Computed values

BaPtGe3 [No. 107], r²SCAN geometry / PBEsol / product ρλ of resistivity and mean free path (constant mean free path, along a): 16.5 ×10⁻¹⁶ Ω m² / product ρλ of resistivity and mean free path (constant mean free path, along c): 22.3 ×10⁻¹⁶ Ω m² / product ρλ of resistivity and mean free path (constant mean free path, from the conductivity's mean over directions): 18.1 ×10⁻¹⁶ Ω m²
Ca3Cu2Al7 [No. 166], r²SCAN geometry / LAK / product ρλ of resistivity and mean free path (constant mean free path, along a): 13.7 ×10⁻¹⁶ Ω m² / product ρλ of resistivity and mean free path (constant mean free path, along c): 24.9 ×10⁻¹⁶ Ω m² / product ρλ of resistivity and mean free path (constant mean free path, from the conductivity's mean over directions): 16.1 ×10⁻¹⁶ Ω m²
Heusler Ni2ZnGe / PBEsol (remark: not checked against measurements) / product ρλ of resistivity and mean free path (constant mean free path): 7.15 ×10⁻¹⁶ Ω m²
LaRhSi3 [No. 107], r²SCAN geometry / HSE06 / product ρλ of resistivity and mean free path (constant mean free path, along a): 16.8 ×10⁻¹⁶ Ω m² / product ρλ of resistivity and mean free path (constant mean free path, along c): 19.1 ×10⁻¹⁶ Ω m² / product ρλ of resistivity and mean free path (constant mean free path, from the conductivity's mean over directions): 17.5 ×10⁻¹⁶ Ω m²